Computed values

Q: What does r2SCAN give for CsTlSc2Br8 (cesium thallium scandium bromide) (R-3)?
A: The r2SCAN-calculated gap in the absence of spin-orbit effects is 3.89 eV.

Q: What does r2SCAN give for C18H17BrOTi (P-1)?
A: The r2SCAN-calculated gap in the absence of spin-orbit effects is 2.51 eV.

Q: What does r2SCAN give for NaLi2BiBr6 (sodium lithium bismuth bromide) (R3)?
A: The r2SCAN-calculated gap in the absence of spin-orbit effects is 3.67 eV.

Q: What does r2SCAN give for BaAgScSe3 (barium silver scandium selenide) (P2_1/m)?
A: The r2SCAN-calculated gap in the absence of spin-orbit effects is 0.91 eV.

Q: What does r2SCAN give for YBiO2Br2 (P4mm)?
A: The r2SCAN-calculated gap in the absence of spin-orbit effects is 2.95 eV.

Task: estimate the r2SCAN result for Au3VSe4 (gold vanadium selenide) (P-43m).
Answer: r2SCAN-calculated gap in the absence of spin-orbit effects 0.73 eV

Q: What does r2SCAN give for CsBaPaO4 (cesium barium protactinium oxide) (I4mm)?
A: The r2SCAN-calculated gap in the absence of spin-orbit effects is 3.53 eV.

Task: estimate the r2SCAN result for SrBi2OsO8 (Cmmm).
Answer: r2SCAN-calculated gap in the absence of spin-orbit effects 0.10 eV